Simulation summary

- trigonal Zn2NCl [P3m1], neutral Cl vacancy, +2% biaxial strain in the (0001) plane of the ordered structure, 36-atom supercell: PBE+D3(BJ) mean radial shift ⟨Δr⟩ of the defect's first neighbours (negative if inward) -0.418 angstrom, largest displacement magnitude among host-lattice atoms 0.523 angstrom
- Li4OI2, neutral Li vacancy (9-fold site) in a sheet, simulation box of 28 atoms: PBEsol (remark: doubtful: a label or description may not fit the structure that was computed) mean radial shift ⟨Δr⟩ of the defect's first neighbours (negative if inward) 0.150 angstrom
- famatinite-type Cu3SbSe4, neutral Cu on the Sb site, simulation box of 32 atoms: r2SCAN mean radial shift ⟨Δr⟩ of the defect's first neighbours (negative if inward) -0.209 angstrom, largest displacement magnitude among host-lattice atoms 0.212 angstrom
- tetragonal RuPd4AlI2 [I4/mmm], neutral Al vacancy, simulation box of 32 atoms: PBE+D3(BJ) mean radial shift ⟨Δr⟩ of the defect's first neighbours (negative if inward) -0.061 angstrom, largest displacement magnitude among host-lattice atoms 0.129 angstrom
- B2NP [P3m1], neutral B vacancy (3-fold site), 36-atom cell: r2SCAN mean radial shift ⟨Δr⟩ of the defect's first neighbours (negative if inward) 0.379 angstrom, largest displacement magnitude among host-lattice atoms 0.381 angstrom
- trigonal Mg2CdZnO4 [P3m1], neutral Zn on the Cd site (site 2 of 2), simulation box of 48 atoms: PBE mean radial shift ⟨Δr⟩ of the defect's first neighbours (negative if inward) -0.191 angstrom, largest displacement magnitude among host-lattice atoms 0.223 angstrom
- orthorhombic ordered Zr0.75Hf0.25O2 [Amm2], neutral Zr vacancy (site 1 of 2), simulation box of 24 atoms: PBEsol mean radial shift ⟨Δr⟩ of the defect's first neighbours (negative if inward) 0.055 angstrom, largest displacement magnitude among host-lattice atoms 0.303 angstrom
- orthorhombic ordered Sn0.25Si0.75O2 [Cmmm], neutral O vacancy (next to 1 O, 2 Si and 1 Sn), simulation box of 24 atoms: PBEsol mean radial shift ⟨Δr⟩ of the defect's first neighbours (negative if inward) -0.212 angstrom, largest displacement magnitude among host-lattice atoms 0.776 angstrom
- orthorhombic ordered Ga0.25Al0.75N [Pmn2_1], neutral Al vacancy (site 2 of 3), simulation box of 32 atoms: PBEsol mean radial shift ⟨Δr⟩ of the defect's first neighbours (negative if inward) 0.408 angstrom, largest displacement magnitude among host-lattice atoms 0.807 angstrom
- ZnIn6GeN8 [P3m1], neutral N vacancy (site 2 of 4), 32-atom cell: PBE (remark: doubtful: the result may have an error that comes from the set-up or the analysis) mean radial shift ⟨Δr⟩ of the defect's first neighbours (negative if inward) 0.010 angstrom
- trigonal GaAl2Sb3 [P3m1], neutral Ga vacancy, simulation box of 24 atoms: PBEsol mean radial shift ⟨Δr⟩ of the defect's first neighbours (negative if inward) -0.296 angstrom, largest displacement magnitude among host-lattice atoms 0.387 angstrom
- cubic Tl2WCl6 [Fm-3m], neutral W vacancy, simulation box of 36 atoms: PBE mean radial shift ⟨Δr⟩ of the defect's first neighbours (negative if inward) 0.354 angstrom, largest displacement magnitude among host-lattice atoms 0.765 angstrom